{"compound": "an O vacancy with added H near the interface of amorphous SiO2 on amorphous InGaZnO4 (model 2)", "system": "0.4 Å into the amorphous SiO2 from interface 1", "method": "r²SCAN", "remark": "one site in one model; shallow levels aren't counted; the passivant doesn't stay bonded at the defect; includes a wider rearrangement of the stack; its depth differs with its charge", "stable charge with the Fermi level at the VBM of amorphous InGaZnO4 [e]": 3, "stable charge with the Fermi level at the CBM of amorphous InGaZnO4 [e]": 1}
{"compound": "O vacancy with added N near the amorphous Al2O3/amorphous InGaZnO4 interface", "system": "at a depth of 0.2 Å in amorphous InGaZnO4 from interface 1", "method": "TASK", "remark": "one site in one model; shallow levels aren't counted; includes a wider rearrangement of the stack", "stable charge with the Fermi level at the VBM of amorphous InGaZnO4 [e]": 4, "stable charge with the Fermi level at the CBM of amorphous InGaZnO4 [e]": -1}